Simulation summary

compound	symmetry	case	functional	remark	result
Ba2AuIn4Ge3	P-4m2	Hg substituting for In (site 3 of 3), 12.5% Hg	DFT (LDA)	-	D(E) averaged from about 0.4 eV below to about 0.4 eV above E_F 0.421 states/eV per atom
HfPdCu	I4mm	-	PET-OMat-S (machine-learned potential)	without LO-TO splitting	highest-frequency Γ mode without LO–TO splitting 186 cm-1